Computed values

| formula | space group | case | theory | remark | result |
|---|---|---|---|---|---|
| orthorhombic Ti2MoWCN | Imm2 | - | LDA (VWN) | - | near-Fermi-level density of states (DOS, window half-width ≈ 0.2 eV) 0.819 states/eV per atom |
| tetragonal CeLaSb2Te2 | P4mm | -1.5% uniaxial strain parallel to [100] | r2SCAN meta-GGA | doubtful | near-Fermi-level density of states (DOS, window half-width ≈ 0.2 eV) 0.864 states/eV per atom; spin polarization ratio near the Fermi energy 77.96 % |
| cubic Rh | Fm-3m | - | r2SCAN meta-GGA | - | near-Fermi-level density of states (DOS, window half-width ≈ 0.2 eV) 1.283 states/eV per atom; mean magnitude of the group velocity on the Fermi surface 6.241 10⁵ m/s |
| trigonal Si2CGe | P3m1 | -3.6% axial strain along [0001] at fixed cross-section | LDA (VWN) | - | near-Fermi-level density of states (DOS, window half-width ≈ 0.2 eV) 0.201 states/eV per atom; mean magnitude of the group velocity on the Fermi surface 4.675 10⁵ m/s |
| PtNiSi2 | Pmn21 | -0.75% uniaxial strain along [010] | r2SCAN meta-GGA | - | near-Fermi-level density of states (DOS, window half-width ≈ 0.2 eV) 0.255 states/eV per atom |
| cubic InS | Fm-3m | keeping the InSe lattice | WC | - | near-Fermi-level density of states (DOS, window half-width ≈ 0.2 eV) 0.544 states/eV per atom; mean magnitude of the group velocity on the Fermi surface 7.138 10⁵ m/s |
| WReTe4 | P-6m2 | - | GGA-PBE | - | near-Fermi-level density of states (DOS, window half-width ≈ 0.2 eV) 0.455 states/eV per atom; spin polarization ratio near the Fermi energy 45.56 %; largest single-site spin moment (m_max) 0.737 μB |
| rhombohedral Fe4PbSi3 | R3 | keeping the Fe4GeSi3 lattice | GGA-PBEsol | - | near-Fermi-level density of states (DOS, window half-width ≈ 0.2 eV) 0.954 states/eV per atom |